formula	symmetry	system	functional	remark	electric quadrupole interaction constant eQV_zz/h of O-17 [MHz]	Voronoi spin population of the atom [electrons]
monoclinic HfO₂	P2₁/c, No. 14	defect pair of C incorporated on the O sublattice and Ta incorporated on the Hf sublattice, charge 0, spin 1/2, on the O site with 4 Hf at a mean 2.20 Å, about C1 symmetry, nucleus: O with 3 Hf at 2.13 to 2.29 Å and 1 Ta at 2.26 Å, 2.62 Å from the atom with the most spin	r2SCAN on HSE06 geometries	this charge is never the stable one	-1.51	0.031
monoclinic ZrO2	P21/c	C on O's site next to Hf on Zr's site, charge -1, spin 1/2, on the O site with 4 Zr at a mean 2.21 Å, about C1 symmetry, nucleus: O with 1 Hf at 2.15 Å and 3 Zr at 2.19 to 2.26 Å, 2.69 Å from the atom with the most spin	r2SCAN on HSE06 geometries	this charge is never the stable one	-0.64	0.033